{"formula": "monoclinic HfO2", "case": "yttrium-nitrogen pair (Y_Hf–N_O), charge +3, spin 1/2, on the O site with 3 Hf at a mean 2.08 Å, about C1 symmetry, nucleus: Hf with 7 O at 2.03 to 2.49 Å, 3.41 Å from the atom with the most spin", "xc": "DFT-HSE06", "remark": "the isotropic part lacks core polarization", "smallest-magnitude principal value of the ¹⁷⁷Hf hyperfine tensor [MHz]": 6.15, "¹⁷⁷Hf principal hyperfine coupling constant (middle by magnitude) [MHz]": 6.24, "largest-magnitude principal value of the ¹⁷⁷Hf hyperfine tensor [MHz]": 9.68}
{"formula": "ordered Hf0.5Zr0.5O2", "sg": "Pc", "case": "oxygen-silicon pair (O_i–Si_Hf), polar orthorhombic phase, Hf and Zr in alternate (001) planes, charge +1, spin 1/2, about C1 symmetry, nucleus: Hf with 7 O at 2.02 to 2.28 Å, 3.1 Å from the atom with the most spin", "xc": "DFT-HSE06", "remark": "this charge is never the stable one; the isotropic part lacks core polarization", "smallest-magnitude principal value of the ¹⁷⁷Hf hyperfine tensor [MHz]": 8.73, "¹⁷⁷Hf principal hyperfine coupling constant (middle by magnitude) [MHz]": 8.88, "largest-magnitude principal value of the ¹⁷⁷Hf hyperfine tensor [MHz]": 22.4}
{"formula": "hafnon (HfSiO4)", "case": "vacancy-silicon pair (V_O–Si_Hf), charge -1, spin 1/2, about C1 symmetry, nucleus: Hf with 7 O at 2.06 to 2.32 Å, 3.92 Å from the atom with the most spin", "xc": "DFT-HSE06", "remark": "the isotropic part lacks core polarization", "smallest-magnitude principal value of the ¹⁷⁷Hf hyperfine tensor [MHz]": 1.11, "¹⁷⁷Hf principal hyperfine coupling constant (middle by magnitude) [MHz]": 1.59, "largest-magnitude principal value of the ¹⁷⁷Hf hyperfine tensor [MHz]": 3.64}